Ca on Ga's site next to Ca on Ga's site in wurtzite GaN (P63mc) (charge -1, spin 1/2, about Cs symmetry, nucleus: Ga with 4 N at 1.94 to 1.96 Å, 3.36 Å from the atom with the most spin) was studied in r2SCAN on HSE06 geometries, where its e²qQ/h for ⁶⁹Ga equals 3.96 MHz and its spin-up minus spin-down electron count in the atom's Voronoi cell equals -0.002 electrons.